Simulation summary

- AlMo3 in Pm-3n, He_i migration, rate-limiting transition state for 3D diffusion, He with 3 Mo and 1 Al neighbors: r2SCAN minimum He-Mo distance 1.83 Å, minimum He-Al distance 1.92 Å, distance from He to the nearest ideal Mo lattice site 1.64 Å, site-to-site distance d for the He jump 1.35 Å